Computed values

rev-vdW-DF2 gives the band of the Hf-O stretch of OH bonded to Hf (mixed with the motion of the slab's own bonds; the highest in wavenumber of 3 such; one mode per cell) at the reacting site before the step Hf-O-H* + SiCl4 → Hf-O-SiCl3* + HCl (earlier: HfCl4 binds at O-H and loses Cl as HCl, then H2O replaces the grafted group's Cl with OH, releasing HCl (three times)) on low-cristobalite SiO<sub>2</sub>(101) (single-silanol coverage: 4.9 nm⁻²) (lateral cell size 1.6 nm²) (remark: such values missed their lab check in r2SCAN+rVV10; less sure, as it couples to atoms that were held) a harmonic wavenumber of 685 cm-1.